Simulation summary

ScNbS2Se2 in C2/m, monoclinic was studied in vdW-DF-C09, where its electronic density of states near the Fermi level (within about 0.2 eV) equals 0.217 states/eV per atom. Within PBE+D3(BJ), a neutral Hf vacancy in ordered Hf0.5Zr0.5SeTe in P3m1, trigonal (calculated in a cell of 24 atoms) (remark: doubtful: the cell, or its vacuum, may be too small for this result) is found to have an electronic density of states near the Fermi level (within about 0.4 eV) of 0.344 states/eV per atom.